Calculated properties

- monoclinic zirconium(IV) oxide, silicon-for-zirconium substitution next to a tantalum-for-zirconium substitution, charge +1, atom: O with 1 Si at 1.69 Å and 3 Zr at 2.41 to 2.84 Å, 1.7 Å from the defect: HSE06 ΔSCF on r2SCAN geometries (remark: such values missed their lab check) core-level O 1s binding-energy shift (relative to the same site in the perfect crystal) 0.53 eV, core-level O 1s binding-energy shift (relative to the mean over O's sites in the perfect crystal) 0.78 eV
- HfSiO₄ (hafnium(IV) silicate) (space group I4₁/amd), nitrogen-for-oxygen substitution, spin magnetic moments of 2 and 1 μB in charge states +3 and +2, respectively, metastable in charge state +2: DD-r2SCAN (remark: one charge is never the lowest (negative U); the same atoms are lower as another defect; the spin is unsure; such values missed their lab check) relaxation energy (charge +3, from the geometry of charge +2) 1.78 eV, Huang Rhys factor (charge +3, from the geometry of charge +2) 64, effective phonon energy (charge +3, along the +3/+2 configuration coordinate) 24 meV, relaxation energy (charge +2, from the geometry of charge +3) 2.12 eV, Huang Rhys factor (charge +2, from the geometry of charge +3) 52, effective phonon energy (charge +2, along the +3/+2 configuration coordinate) 38 meV
- gas-phase MoO₂Cl₂ + CH₃C(O)OH ⟶ MoO₂(CH₃C(O)O)Cl + HCl: ωB97X-D3(BJ) Mo-O distance (new bond in the first product) 2.13 Å, Mo-O Mayer bond order (new bond in the first product) 1.01, Hirshfeld charge on the Mo in the first product 0.93 e, H-Cl distance (new bond in the second product) 1.28 Å, H-Cl Mayer bond order (new bond in the second product) 0.99
- a Si dangling bond (backed by three O) near the interface of SiO2 on Si(111) (model 2), 1.2 Å into the amorphous SiO2 from interface 1, total charge 0, reaction: Si• + H2 → Si-H + H: r2SCAN + transition-state theory with a kT/h prefactor (remark: one path at one site in one model; the same calculation in HSE06 missed its lab check) log10 of the zero-point-corrected forward rate per second (at 125 °C) 9.2, log10 of the zero-point-corrected forward rate per second (at 400 °C) 10.9